compound, space group, theory, result
ZrNbAl2Ga2, No. 44, r2SCAN, mean distance from Ga to its 6 nearest neighbours 2.582 Å
Ba3Pd3Zn3GaSi2, No. 8, r2SCAN, mean distance from Ga to its 6 nearest neighbours 2.588 Å; mean distance from Si to its 6 nearest neighbours 2.559 Å